Crystal	Symmetry	System	observed	Functional	Calculated VBM–CBM gap [eV]
Mo2TaN3	Pmn21, orthorhombic	spin-paired calculation	-	r2SCAN meta-GGA	0.0
FeYAsO6	P-1, triclinic	-	-	r2SCAN+U+rVV10	0.3
SnPb5O8	P2/m, monoclinic	-	-	HSE06 hybrid DFT	1.7
defect chalcopyrite Ga2HgSe4	I-4, tetragonal	-	band gap 1.95 eV (300 K, unpolarized, optical absorption)	HSE06 hybrid DFT	1.9
NbVS4	Pmma	-	-	HSE06+D3	0.5
AlNbZr2	P42/mmc, tetragonal	-	-	r2SCAN meta-GGA	0.0
Ba4Sb2O9	P21/c, monoclinic	-	-	HSE06 hybrid DFT	3.7
ZnV3N	Cmcm, orthorhombic	-	-	r2SCAN meta-GGA	0.0
SnIn2O5	P-1, triclinic	-	-	r2SCAN+rVV10	1.4
ZnAgCoMoVSi	P1, triclinic	-	-	r2SCAN meta-GGA	0.0
NiBSb2	Cmcm, orthorhombic	-	-	r2SCAN+rVV10	0.0
MoNbSr2O6	P21/c, monoclinic	-	-	HSE06 hybrid DFT	1.1